DFT results

As measured, Si3N4 (amorphous) has a band gap of 5.0 eV (298 K).
Q: What does HSE give for β-Si₃N₄?
A: The computed largest energy gap near the Fermi level is 5.786 eV and the computed energy of the lowest unoccupied state relative to the highest occupied state is 5.786 eV.

Q: What does optB88-vdW give for the (101̄0) surface plane of Ca₃ZnAl₃Ge₂ (P6̄2m) (18.1 Å thick film)?
A: The near-Fermi-level density of states (DOS, window half-width ≈ 0.2 eV) is 0.380 states/eV per atom.

Q: What does r²SCAN give for ZnTa₂O₆ (C2/m)?
A: The formation enthalpy is -2.7 eV per atom.

Task: estimate the HSE result for MgHgZnCdS4 (Pm).
Answer: theoretical density 4.705 g/cc, average nearest-neighbour interatomic distance 2.443 angstrom, cell length a 7.035 angstrom, cell parameter along the b axis 4.039 angstrom, c-axis length 13.41 angstrom and cell angle beta (conventional cell) 100.3 deg

Q: What does SevenNet-0 (machine-learned potential) give for AcCuF6 (R-3m) (remark: without LO-TO splitting)?
A: The ω_max(Γ) is 470 cm⁻¹.

Task: estimate the HSE result for a (001)-oriented film of Ag₄Cu (~11 Å thick ({103} of the parent tetragonal lattice), outermost Ag replaced by Zn).
Answer: work function φ 4.1 eV

Q: What does MACE-MPA-0 (machine-learned potential) give for the (010) surface plane of α-PbO₂ (Pbcn) (14.8 Å thick film)?
A: The E_surf is 0.8 J/m^2.

Q: What does vdW-DF2 give for the (100) surface of Ca2Pb (Pnma) (18.4 Å film) (remark: doubtful: it includes the strain energy of another functional's geometry)?
A: The E_surf is 0.5 J/m^2.